First-principles data

ScCr2B6 [Immm] was studied in DFT (r2SCAN), where its first-neighbor distance r(B–B) equals 1.71 Å, its shortest Cr–B bond length equals 2.07 Å and its shortest Sc–B bond length equals 2.70 Å.

Sr3Al4 [Cmcm] was studied in DFT (r2SCAN), where its volume-normalized absorption cross section of a small nanosphere in water (400–700 nm) equals 23 μm²/μm³ and its volume-normalized absorption cross section of a small nanosphere in water (700–1350 nm) equals 5.6 μm²/μm³.

TaRh2Cu [P4/mmm] was studied in DFT (r2SCAN), where its shortest Rh–Cu bond length equals 2.66 Å and its shortest Ta–Rh bond length equals 2.66 Å.

anti-K2NiF4-type Ba4Bi2O was studied in r2SCAN with spin–orbit coupling, where its energy separation of the spin-split valence bands equals 0.00 meV, its coefficient α of the SOC-induced valence-band spin splitting equals 0.00 eV Å, its spin-splitting energy ΔE (CB) equals 0.00 meV and its linear spin-splitting coefficient of the conduction band equals 0.00 eV Å.

Within DFT (r2SCAN), Sc4ZrAl [Cmmm] is found to have a number of electrons in occupied 3d states per Sc atom of 1.8, a scandium 3d band centre (filled states only, Fermi level at zero) of -0.98 eV, a number of electrons in occupied 4d states per Zr atom of 3.3, a zirconium 4d band centre (filled states only, Fermi level at zero) of -1.17 eV, a number of electrons in occupied 3p states per Al atom of 2.7 and an aluminum 3p band centre (filled states only, Fermi level at zero) of -1.96 eV.

K2CeYS4 [P2/m] was studied in r2SCAN+rVV10, where its saturation magnetic polarisation Js equals 0.054 T.

Within DFT (r2SCAN), BaMg2Rh [Cmcm] is found to have a L* (CIELAB colour) of 80, an a* value of 1, a CIE 1976 b* coordinate of 1 and a CIELAB chroma C* of 2.

Ba3Bi4 [Fdd2] was studied in r2SCAN+rVV10, where its Bader partial charge averaged over Ba sites equals 1.27 e and its Bader partial charge averaged over Bi sites equals -0.95 e.